First-principles data

MoSTe (Cm), bismuth at the molybdenum position (next to 1 S and 5 Te), 12.5% Bi / r²SCAN+D3(BJ) / cell length a 28.08 Å / cell parameter along the b axis 3.342 Å / c lattice constant 5.906 Å / avg. dopant–NN distance (6 neighbors) 2.920 Å / relative change in volume per atom 4.051 %
ordered Hf$_{0.5}$Ti$_{0.5}$C (P4/mmm), vanadium at the titanium position, 1 in 8 / DFT (PBEsol) / cell length a 3.158 Å / c lattice constant 4.444 Å / avg. dopant–NN distance (6 neighbors) 2.196 Å / relative change in volume per atom -0.687 %
GeSi11 (Cm) / r2SCAN meta-GGA / cell length a 14.34 Å / cell parameter along the b axis 3.844 Å / c lattice constant 9.197 Å
ordered Cd$_{0.5}$Hg$_{0.5}$S$_{0.5}$Te$_{0.5}$ (Pmm2), phosphorus at the tellurium position, 12.5% P / DFT (PBEsol) / cell length a 4.344 Å / cell parameter along the b axis 4.350 Å / c lattice constant 6.116 Å / avg. dopant–NN distance (4 neighbors) 2.467 Å / relative change in volume per atom -2.282 %
Zr$_{3}$C$_{2}$ (R$\bar{3}$c), nitrogen at the carbon position, 25% N / r2SCAN meta-GGA / cell length a 5.724 Å / c lattice constant 16.09 Å / avg. dopant–NN distance (6 neighbors) 2.311 Å / relative change in volume per atom -1.722 %
Mg$_{5}$Zn$_{2}$O$_{7}$ (R$\bar{3}$m), lithium at the magnesium position (site 2 of 3), 20% Li / DFT (PBEsol) / cell length a 2.985 Å / c lattice constant 51.13 Å / avg. dopant–NN distance (6 neighbors) 2.156 Å / relative change in volume per atom -0.642 %
TiNbRu$_{4}$Al$_{2}$ (R$\bar{3}$m) / DFT (PBEsol) / cell length a 4.297 Å / c lattice constant 21.04 Å / theoretical density 8.869 g/cc / nearest-neighbor distance averaged over all atoms 2.611 Å / shortest interatomic distance 2.595 Å
PbSnSSe (R3m), nitrogen at the sulfur position, 25% N / DFT (PBE) / cell length a 4.168 Å / c lattice constant 21.41 Å / avg. dopant–NN distance (6 neighbors) 2.818 Å / relative change in volume per atom -2.742 %